Computed values

indium zinc oxide (amorphous, 2 In per 1 Zn), In atom (with a share of the trapped electrons; neighbours O at 2.04, 2.19 and 2.51 Å; nearest metal In at 2.88 Å; 2.97 Å from the defect) at an O vacancy holding one H (charge -1; as H on metal; the missing O was bonded to 3 In; nearest metals In at 1.8 Å, In at 2.0 Å, In at 3.0 Å, In at 3.5 Å and Zn at 3.5 Å)
functional: r2SCAN
remark: such values missed their lab check, which had only other elements; a learned potential made the glass; it may ionize in a larger cell; metals trap two of the electrons, and in HSE06 such forms are almost never as stable as charge +1; includes a lasting rearrangement of the glass
quadrupole coupling C_Q of ¹¹⁵In: -493 MHz
field-gradient asymmetry η: 0.82

sapphire (aluminum oxide), substitutional Ni impurity at the Al site (NiAl), charge -2, spin 1/2, about C1 symmetry, nucleus: Ni with 4 O at 1.97 to 2.24 Å, part of the defect and with the most spin
functional: DD-PBE0 on HSE06 geometries
net spin on the atom (in its Voronoi cell): 0.952 electrons

Ru(CO)2 adsorbed on Ru/Si-terminated CsCl-type RuSi(110) precovered with 8.2 SiCl per nm², slab cell with a surface area of 0.97 nm²
functional: rev-vdW-DF2
remark: the surface itself rearranges; the layer rearranges into a higher form than its reference, and a lower one may exist; the layer has a lower arrangement that the search missed; the search may have missed a lower arrangement of the layer; the layer is metastable
net Bader charge on the adsorbate: -0.70 e
work function change on adsorption: 0.63 eV
highest harmonic wavenumber of the adsorbate: 1990 cm-1

dissociation of adsorbed CH3CH2CH2CH2 into adsorbed CH3CH2CHCH2 and H on Rh(100)
functional: harmonic transition-state theory on r2SCAN+rVV10//rev-vdW-DF2
remark: the same calculation in rev-vdW-DF2 missed its lab check on barriers
log10 of the forward rate constant in s⁻¹ (200 °C): 12.5
log10 of the forward rate constant in s⁻¹ (300 °C): 12.6
log10 of the forward rate constant in s⁻¹ (400 °C): 12.6
log10 of the backward rate constant in s⁻¹ (300 °C, per site at unit coverages): 6.8